First-principles data

GaAs (F-43m), Ni on Ga's site at the As core of the Frank partial of vacancy type, Burgers vector 1/3⟨111⟩, line along ⟨110⟩, fault plane (111), lowest core structure found, one defect per 16.0 Å of line | DFT-r2SCAN (remark: this method missed its lab check in Si) | Eb to the dislocation (q = 0, Eb > 0 attractive): 0.80 eV
carbon (Fd-3m), interstitial H at the 30° Shockley partial, Burgers vector 1/6⟨112⟩, line along ⟨110⟩, glide plane (111), core structure: glide set, with its core atoms paired along the line, one defect per 10.1 Å of line | dielectric-dependent r2SCAN hybrid on r2SCAN geometries (remark: the same calculation in r2SCAN missed its lab check in Si; the core shifts or is rebuilt, so it depends on the defects' spacing) | Eb to the dislocation (q = 0, Eb > 0 attractive): 3.20 eV
gallium(III) phosphide (F-43m), Zn on Ga's site at the Ga core of the Lomer edge dislocation, Burgers vector 1/2⟨110⟩, line along ⟨110⟩, glide plane (001), core structure: 5/7 ring, one defect per 15.4 Å of line | DFT-r2SCAN (remark: this method missed its lab check in Si; may be much too strong, as the cell's other dislocations add to the shear; includes the potential of a charged line, which depends on the cell; the crystal between the cell's cores is strongly sheared) | defect–dislocation binding energy at EF = EV + 0.34 eV, positive for attraction: 0.31 eV | defect–dislocation binding energy at EF = EV + 1.14 eV, positive for attraction: 0.06 eV
silicon (Fd-3m), interstitial Pt at the 90° Shockley partial, Burgers vector 1/6⟨112⟩, line along ⟨110⟩, glide plane (111), core structure: glide set, with the double-period reconstruction, one defect per 15.4 Å of line | DFT-r2SCAN (remark: this method missed its lab check) | defect–dislocation binding energy at EF = EV + 0.07 eV, positive for attraction: 1.23 eV | defect–dislocation binding energy at EF = EV + 0.59 eV, positive for attraction: 1.23 eV
InP (F-43m), As on P's site at the P core of the 30° Shockley partial, Burgers vector 1/6⟨112⟩, line along ⟨110⟩, glide plane (111), core structure: glide set, with its core atoms paired along the line, one defect per 16.7 Å of line | HSE06 on r2SCAN geometries (remark: the same calculation in r2SCAN missed its lab check in Si) | Eb to the dislocation (q = 0, Eb > 0 attractive): 0.09 eV
silicon carbide (P6_3mc), interstitial He at the C core of the Frank partial of vacancy type, 4H polytype, b = 1/4[0001], ξ along ⟨11-20⟩, faulted (0001) plane, lowest-energy core among those searched, 12.3 Å line length per defect | HSE06 on r2SCAN geometries (remark: the same calculation in r2SCAN missed its lab check in Si; the clean core has a lower form, which was corrected for; the core shifts or is rebuilt, so it depends on the defects' spacing; an electronic state is unsure) | Eb to the dislocation (q = 0, Eb > 0 attractive): 0.39 eV
aluminium phosphide (F-43m), Cd on Al's site at the P core of the 30° Shockley partial, Burgers vector 1/6⟨112⟩, line along ⟨110⟩, glide plane (111), core structure: glide set, with its core atoms paired along the line, one defect per 15.5 Å of line | HSE06 on r2SCAN geometries (remark: the same calculation in r2SCAN missed its lab check in Si; includes the potential of a charged line, which depends on the cell) | Eb to the dislocation (q = -1, Eb > 0 attractive): 0.64 eV
CdTe (F-43m), In on Cd's site at the Cd core of the 30° Shockley partial, Burgers vector 1/6⟨112⟩, line along ⟨110⟩, glide plane (111), core structure: glide set, unreconstructed, one defect per 18.5 Å of line | DFT-r2SCAN (remark: this method missed its lab check in Si; includes the potential of a charged line, which depends on the cell) | defect–dislocation binding energy at EF = EV + 0.36 eV, positive for attraction: -0.17 eV | defect–dislocation binding energy at EF = EV + 1.12 eV, positive for attraction: 1.03 eV
tungsten (Im-3m), interstitial W at the ⟨100⟩ edge dislocation, b = ⟨100⟩, ξ ∥ ⟨011⟩, (011) glide plane, defect repeated periodically every 8.9 Å along the line | r2SCAN on PBEsol geometries (remark: this method missed its lab check; may not be converged with the cell's size) | dislocation binding energy Eb (Eb > 0 means attraction): 11.52 eV
aluminum arsenide (F-43m), Mg on Al's site at the Al core of the 30° Shockley partial, Burgers vector 1/6⟨112⟩, line along ⟨110⟩, glide plane (111), core structure: glide set, with its core atoms paired along the line, one defect per 16.1 Å of line | DFT-r2SCAN (remark: this method missed its lab check in Si; includes the potential of a charged line, which depends on the cell) | binding energy to the dislocation (positive = attractive) for a mid-gap Fermi level, charge state +1 at the core and -1 in the bulk: 0.53 eV | Eb to the dislocation (q = -1, Eb > 0 attractive): 0.16 eV
AlN (P63mc), S on N's site at the threading edge (a-type) dislocation, Burgers vector 1/3⟨11-20⟩, line along [0001], glide plane (1-100), core structure: 4 ring, one defect per 10.0 Å of line | DFT-r2SCAN (remark: this method missed its lab check in Si; the clean core has a lower form, which was corrected for; the core shifts or is rebuilt, so it depends on the defects' spacing) | Eb to the dislocation (q = +1, Eb > 0 attractive): 2.52 eV
AlSb (F-43m), Te on Sb's site at the Sb core of the 90° Shockley partial, Burgers vector 1/6⟨112⟩, line along ⟨110⟩, glide plane (111), core structure: glide set, with the double-period reconstruction, one defect per 17.5 Å of line | DFT-r2SCAN (remark: this method missed its lab check in Si; the core shifts or is rebuilt, so it depends on the defects' spacing; includes the potential of a charged line, which depends on the cell) | defect–dislocation binding energy at EF = EV + 0.31 eV, positive for attraction: 0.11 eV | defect–dislocation binding energy at EF = EV + 0.77 eV, positive for attraction: 1.21 eV
BP (F-43m), interstitial Cu at the B core of the 30° Shockley partial, Burgers vector 1/6⟨112⟩, line along ⟨110⟩, glide plane (111), core structure: glide set, with its core atoms paired along the line, one defect per 12.8 Å of line | DFT-r2SCAN (remark: this method missed its lab check in Si; includes the potential of a charged line, which depends on the cell) | defect–dislocation binding energy at EF = EV + 0.15 eV, positive for attraction: 1.90 eV | defect–dislocation binding energy at EF = EV + 1.15 eV, positive for attraction: 1.90 eV
gallium antimonide (F-43m), Mg on Ga's site at the Ga core of the 90° Shockley partial, Burgers vector 1/6⟨112⟩, line along ⟨110⟩, glide plane (111), core structure: glide set, with the double-period reconstruction, one defect per 17.3 Å of line | DFT-r2SCAN (remark: this method missed its lab check in Si; includes the potential of a charged line, which depends on the cell) | defect–dislocation binding energy at EF = EV + 0.07 eV, positive for attraction: 0.25 eV | defect–dislocation binding energy at EF = EV + 0.37 eV, positive for attraction: 0.21 eV
niobium metal (Im-3m), Ar on Nb's site at the 1/2⟨111⟩ edge dislocation, slip vector 1/2⟨111⟩ on (110), line sense along ⟨112⟩, one defect per 8.0 Å of dislocation length | RPBE on PBEsol geometries (remark: the same calculation in r2SCAN missed its lab check in other metals) | dislocation binding energy Eb (Eb > 0 means attraction): 1.20 eV
Ta (Im-3m), Zn on Ta's site at the 1/2⟨111⟩ 71° mixed dislocation, Burgers vector 1/2⟨111⟩, line along ⟨111⟩, glide plane (110), one defect per 8.5 Å of line | DFT-PBEsol (remark: the same calculation in r2SCAN missed its lab check) | dislocation binding energy Eb (Eb > 0 means attraction): 0.66 eV
boron arsenide (F-43m), P on B's site at the B core of the 30° Shockley partial, Burgers vector 1/6⟨112⟩, line along ⟨110⟩, glide plane (111), core structure: glide set, with its core atoms paired along the line, one defect per 13.5 Å of line | dielectric-dependent r2SCAN hybrid on r2SCAN geometries (remark: the same calculation in r2SCAN missed its lab check in Si; includes the potential of a charged line, which depends on the cell) | binding energy to the dislocation (positive = attractive) for a mid-gap Fermi level, charge state +1 at the core and +2 in the bulk: 1.81 eV
Mo (Im-3m), interstitial He at the ⟨100⟩ edge dislocation, Burgers vector ⟨100⟩, line along ⟨011⟩, glide plane (011), one defect per 8.9 Å of line | RPBE on PBEsol geometries (remark: the same calculation in r2SCAN missed its lab check in other metals) | dislocation binding energy Eb (Eb > 0 means attraction): 3.05 eV
gallium(III) nitride (P6_3mc), interstitial O at the threading edge (a-type) dislocation, Burgers vector 1/3⟨11-20⟩, line along [0001], glide plane (1-100), core structure: 5/7 ring, one defect per 10.4 Å of line | HSE06 on r2SCAN geometries (remark: the same calculation in r2SCAN missed its lab check in Si) | Eb to the dislocation (q = 0, Eb > 0 attractive): 4.07 eV